## methanol adsorbed on clean InP(110), adsorbed without dissociation, 0.68/nm²
rev-vdW-DF2//r2SCAN+rVV10 results
remark: the same calculation in r2SCAN+rVV10 missed its lab check
adsorption energy (negative if bound): -0.87 eV

## HfCl4 on AlN(0001) with 75% of top Al sites capped by NH2 and 25% by NH3, adsorbed without dissociation, 1.00/nm²
RPBE-D3//r2SCAN+rVV10 results
remark: not checked against measurements; the slab has an unscreened polarization field
adsorption energy (negative if bound): -1.36 eV